cubic Sc4Rh7Sb6 in Im-3m, #229
functional: r²SCAN
real part of the dielectric function at 633 nm: 0.16
imaginary dielectric function ε2(633 nm): 19

orthorhombic Eu2MnSbO7 in Imma, #74
functional: r²SCAN+U
formation energy: -2.58 eV per atom

monoclinic KPaVO5 in C2/c, #15
functional: r²SCAN
density-of-states mass of conduction electrons: 2.5 mₑ
effective density of states at the conduction band edge at 300 K: 1e+20 cm^-3
energy distance to the next-lowest conduction band with the same spin orientation: 0.14 eV
energy of the opposite-spin conduction band minimum above the CBM: 0.52 eV
mh*: 9.0 mₑ
hole DOS mass mdh: 6.8 mₑ

Ti11Ir4Ga9 in Cmmm
functional: r²SCAN
average volume per atom: 15.8 Å3/atom